First-principles data

Task: estimate the r²SCAN on HSE06 geometries result for Sb incorporated on the Zn sublattice in ZnO (charge +2, spin 1/2, about C3v symmetry, nucleus: Zn with 4 O at 1.96 to 2.05 Å, 5.16 Å from the atom with the most spin) (remark: this charge is never the stable one).
Answer: quadrupole coupling constant of ⁶⁷Zn 12.5 MHz and local spin population from Voronoi analysis 0.003 electrons